First-principles data

| crystal | symmetry | system | method | remark | result |
|---|---|---|---|---|---|
| BaMoS4 | I41/a | -2% uniaxial strain along [001] | DFT-PBEsol | - | hole effective mass (harmonic mean over directions) 1.085 m_0; strain energy per atom 1.202 meV per atom; uniaxial stress (tension positive) -0.639 GPa |
| GaBP2 | R3m | +1% biaxial strain in the (0001) plane | PBE+D4 | - | atomic volume 15.9 Å^3/atom |
| β-K2CO3 | C2/c | - | PBE+D3 | doubtful | hole effective mass (harmonic mean over directions) 3.940 m_0 |
| Ti4W3IrSi8 | Pm | at 12 GPa | rSCAN | doubtful: it relaxed to a cell whose proportions differ from the given one's by over 8% | density of states within about 0.4 eV of the Fermi energy 0.551 states/eV per atom |
| Pb2HfSnO6 | P4mm | - | DFT-r2SCAN | - | lattice parameter a 5.791 Å; cell parameter along the c axis 4.157 Å; crystal density 9.622 g/cc; average nearest-neighbor distance 2.143 Å |
| RuCo2Ni | P4/mmm | - | LAK | - | theoretical energy band gap 0.00 eV |
| ordered Ge0.2Si0.8C | R3m | - | PET-OMat-S (machine-learned potential) | - | elastic modulus C44 148.7 GPa; Poisson's ratio from the Hill-averaged bulk and shear moduli 0.163; calculated Vickers hardness (empirical relation) 26.22 GPa; longitudinal wave velocity of the polycrystalline aggregate 10.70 km/s; aggregate shear-wave velocity V_S 6.794 km/s; Debye temperature from elastic wave velocities 1006 K |
| InBNSb | Cm | - | rVV10 | - | crystal density 5.782 g/cc; average nearest-neighbor distance 1.867 Å; lattice parameter a 17.80 Å; b-axis lattice constant 3.170 Å; cell parameter along the c axis 5.562 Å; cell angle beta (conventional cell) 106.9 deg |
| Rh3Cu3Al2 | R-3m | at 8 GPa | DFT-PBE | - | ΔV/V -4.702 % |
| ordered AlP0.5As0.5 | P-4m2 | +1.5% shear strain between [001] and [110] | DFT-PBE | - | static k value 11.0 |
| Pb2SnZr3O9 | P4/mmm | - | DFT-PBE | doubtful: it includes the strain energy of another functional's geometry | heat of formation -2.53 eV/atom |
| ordered SrIn0.8Al0.2 | P4/mmm | - | DFT-PBEsol | - | crystal density 4.880 g/cc; average nearest-neighbor distance 3.433 Å; lattice parameter a 3.981 Å; d_avg (In site to first-shell neighbours) 3.600 Å |
| NaHgCl2 | P4/mmm | - | PET-OMat-S (machine-learned potential) | - | K_0 27 GPa |
| ordered Sn0.5Ge0.25Si0.25 | R3m | - | LAK | - | heat of formation 0.24 eV/atom |
| iron(II) selenate (FeSeO4) | Cmcm | - | DFT-PBEsol | not the ground state; without LO-TO splitting | highest-frequency Γ mode without LO–TO splitting 742 cm⁻¹ |
| ordered Hf0.5Ti0.5O2 | P4/nbm | - | DFT-PBEsol | - | atomic volume 10.2 Å^3/atom |